DFT results

formula, case, method, lattice constant a [Å], c lattice constant [Å], calculated density [g/cm³], mean nearest-neighbour distance [Å], min. O–1NN distance [Å], maximum distance from O to its first-shell neighbors [Å], experimental value
portlandite (CaH2O2), -0.75% biaxial strain in the (0001) plane, PBE+D3(BJ), 3.561, 4.776, 2.345, 1.251, 0.973, 0.973, "unstrained CaH2O2 (Cd(OH)2 type, P-3m1): a = 3.586, c = 4.88 Å (133 K, neutron diffraction); unstrained CaH2O2 (portlandite, P-3m1): density = 2.23 g/cm³ (given as specific gravity)"